Task: estimate the DFT (PBE) result for Mg3VAl9Si5 in P-62m.
Answer: V/N 17 Å3/atom